First-principles data

crystal  symmetry  case  theory  remark  result
CuAlSeTe  #9  Sb dopant on a Te site, 1-in-8 replacement  HSE  -  calculated largest gap near E_F 1.818 eV; calculated electronic gap between occupied and empty levels 0.000 eV
alpha-Gd2NCl3  -  neutral Cl-site vacancy (4-fold site), 24-atom supercell, elemental reference states  HSE  doubtful: it includes the strain energy of another functional's geometry  formation energy 4.61 eV
BiSF  Pnma  neutral F vacancy, 24-atom cell, from the pure elements  SevenNet-l3i5+D3(BJ) (machine-learned potential)  -  formation energy 3.77 eV
CuNb2O6 (100) surface  #2  10.9 Å thick film  HSE  not the ground state  magnetic moment 0.11 Bohr magnetons per atom
ordered Sn0.3Si0.7  #44  N dopant on a Si site (site 1 of 7), 1-in-21 replacement  HSE  -  electronic DOS in a window of about ±0.4 eV centered on the Fermi energy 0.128 states/eV per atom
La8PtAu2  C2/m  (110) surface, 15.0 Å film  HSE12s  -  electron work function 2.75 eV
CdHgZnTe3  #156  neutral Te-site vacancy (site 6 of 6), 36-atom simulation cell  HSE  -  average outward movement of the atoms coordinating the defect site -0.411 angstrom; maximum change in position of a host atom 0.711 angstrom
ordered Na0.5Li0.5BeP (11-20) surface  #164  7.3 Å thick film  HSE  -  calculated energy band gap 2.21 eV
PrTeCl (100) surface  #129  6.6 Å thick film  PBEsol+SOC  -  electron work function 4.87 eV
Ca10Bi4O3  #139  Cl dopant on an O site (6-fold site), 1-in-6 replacement  GGA-PBEsol  -  ⟨d⟩ from the doped site to its 6 NNs 2.769 angstrom; atomic volume change ΔΩ/Ω_0 5.421 %
YNi2SiP  I4mm  (100) surface, 3.9 Å film  MS-B86bl  doubtful: it includes the strain energy of another functional's geometry  E_surf 1.66 J/m2
NbPd2Al3 (101) surface  #123  14.1 Å thick film  WC  doubtful: it includes the strain energy of another functional's geometry  E_surf 1.92 J/m2
Zr4RhGe  #97  Hf dopant on a Zr site, 1-in-16 replacement  r²SCAN  -  substitution energy 0.09 eV
IrNiSe4  #12  2D sheet, layer count 1  rev-vdW-DF2  -  electron work function 5.37 eV
PtAgF6  #148  neutral Pt antisite on the Ag site, 32-atom simulation cell  r²SCAN  -  average outward movement of the atoms coordinating the defect site -0.201 angstrom; maximum change in position of a host atom 0.221 angstrom
ZrPd2Cu  I4/mmm  (100) surface, 7.9 Å film  LDA  doubtful: it includes the strain energy of another functional's geometry  E_surf 2.32 J/m2